Calculated properties

TiTa2NbC4 [P4mm] | GGA-PBEsol | density of states N(E) averaged over approximately EF ± 0.2 eV: 0.335 states/eV per atom | VRH shear modulus G: 222.6 GPa | isotropic Young's modulus in the Voigt–Reuss–Hill (VRH) scheme: 541.6 GPa | C11: 604.2 GPa | C12: 227.0 GPa | C13: 127.8 GPa
TaMo₈(110) slab [#139], 13.3 Å film | HSE12s | density of states N(E) averaged over approximately EF ± 0.2 eV: 0.542 states/eV per atom
Rh4CoNi5 [C2/m], (100) surface, 12.8 Å film | r2SCAN+rVV10 | density of states N(E) averaged over approximately EF ± 0.2 eV: 0.898 states/eV per atom | near-EF spin polarization: -60.39 % | maximum local spin moment: 2.218 μ_B
Mg₂Rh₂Al(100) slab [#127], 6.3 Å film | GGA-PBEsol | density of states N(E) averaged over approximately EF ± 0.2 eV: 0.465 states/eV per atom
Hf₄Sb₂AsP(112̄0) slab [#164], 9.5 Å film | optB88-vdW | density of states N(E) averaged over approximately EF ± 0.2 eV: 0.431 states/eV per atom
RhNiCuZn [F-43m] | DFT-LDA | density of states N(E) averaged over approximately EF ± 0.2 eV: 1.369 states/eV per atom | Fermi velocity averaged over the Fermi surface: 2.063 10⁵ m/s
ZrWSi, (001) slab, about 8 Å thick (on the ordered crystal's own axes), with Hf for the outermost Zr | vdW-DF-cx | density of states N(E) averaged over approximately EF ± 0.2 eV: 0.640 states/eV per atom
YPdGa₂(010) slab [#63], 15.0 Å film | r2SCAN meta-GGA | density of states N(E) averaged over approximately EF ± 0.2 eV: 0.444 states/eV per atom
TaW(311) slab [#227], 3.9 Å film | GGA-PBEsol | density of states N(E) averaged over approximately EF ± 0.2 eV: 1.203 states/eV per atom
BaIrIn₂(110) slab [#63], 4.1 Å film | HSE06 hybrid DFT | density of states N(E) averaged over approximately EF ± 0.2 eV: 0.378 states/eV per atom
LiO₃(100) slab [#44], 6.8 Å film | r2SCAN meta-GGA | density of states N(E) averaged over approximately EF ± 0.2 eV: 0.409 states/eV per atom
Ti₂MoGe₂Si₄(001) slab [#21], 13.1 Å film | GGA-PBEsol | density of states N(E) averaged over approximately EF ± 0.2 eV: 0.656 states/eV per atom
Mg4IrCu2 [R-3m] | r2SCAN meta-GGA | density of states N(E) averaged over approximately EF ± 0.2 eV: 0.417 states/eV per atom
URh₂Ge₂(100) slab [#129], 4.1 Å film | rVV10 (remark: not the ground state) | density of states N(E) averaged over approximately EF ± 0.2 eV: 0.954 states/eV per atom | near-EF spin polarization: 46.08 % | maximum local spin moment: 1.611 μ_B
YZnNiGe₂(100) slab [#119], 4.0 Å film | r2SCAN+rVV10 (remark: doubtful) | density of states N(E) averaged over approximately EF ± 0.2 eV: 0.310 states/eV per atom
W5Ag [Cmmm] | r2SCAN+SOC | density of states N(E) averaged over approximately EF ± 0.2 eV: 0.692 states/eV per atom
Ca5Pd4Ag [P4/mmm], (101) surface, 6.9 Å film | r2SCAN+SOC (remark: doubtful) | density of states N(E) averaged over approximately EF ± 0.2 eV: 0.403 states/eV per atom
ScGe, (001) slab, about 10 Å thick, with Zr for the outermost Sc | DFT-LDA | density of states N(E) averaged over approximately EF ± 0.2 eV: 0.510 states/eV per atom
L12 MnNi₃(311) slab [#221], 4.2 Å film | HSE06 hybrid DFT | density of states N(E) averaged over approximately EF ± 0.2 eV: 0.182 states/eV per atom | near-EF spin polarization: 5.59 % | maximum local spin moment: 4.168 μ_B
Sc₄AgZn₂Al [#166] | N12 | density of states N(E) averaged over approximately EF ± 0.2 eV: 0.809 states/eV per atom
TaW₄(100) slab [#87], 14.2 Å film | DFT-LDA | density of states N(E) averaged over approximately EF ± 0.2 eV: 0.652 states/eV per atom
TaSn₃S₄Se₄ [#6], 2D form, 1 layer | r2SCAN+D3(BJ) (remark: doubtful) | density of states N(E) averaged over approximately EF ± 0.2 eV: 0.227 states/eV per atom
MoCoP(100) slab [#62], 11.5 Å film | r2SCAN meta-GGA | density of states N(E) averaged over approximately EF ± 0.2 eV: 0.790 states/eV per atom
Au3Ag5 [I-4m2], (100) surface, 4.1 Å film | HISS | density of states N(E) averaged over approximately EF ± 0.2 eV: 0.230 states/eV per atom
TiMo₃Ga₂C₂(112̄0) slab [#156], 7.6 Å film | r2SCAN meta-GGA | density of states N(E) averaged over approximately EF ± 0.2 eV: 0.604 states/eV per atom
Co₅Te₆(101̄1) slab [#148], 5.4 Å film | GGA-PBEsol | density of states N(E) averaged over approximately EF ± 0.2 eV: 0.932 states/eV per atom
Pt₄NiAg(101) slab [#123], 10.7 Å film | GGA-PBEsol | density of states N(E) averaged over approximately EF ± 0.2 eV: 1.361 states/eV per atom | near-EF spin polarization: -30.12 % | maximum local spin moment: 0.882 μ_B
CuAl₄ [#139] | GGA-PBEsol | density of states N(E) averaged over approximately EF ± 0.2 eV: 0.350 states/eV per atom
Ti2GaN [P63/mmc], (10-10) surface, 7.7 Å film | r2SCAN meta-GGA | density of states N(E) averaged over approximately EF ± 0.2 eV: 0.720 states/eV per atom
Au2Cu [P-62m], (10-10) surface, 6.5 Å film | HSE06 hybrid DFT | density of states N(E) averaged over approximately EF ± 0.2 eV: 0.270 states/eV per atom
Cu₇Zn₂, (101̄0) slab, about 12 Å thick, with Ni for the outermost Cu | GGA-PBEsol | density of states N(E) averaged over approximately EF ± 0.2 eV: 0.427 states/eV per atom
Sc3Ru2Au [P4/mmm] | r2SCAN meta-GGA | density of states N(E) averaged over approximately EF ± 0.2 eV: 0.368 states/eV per atom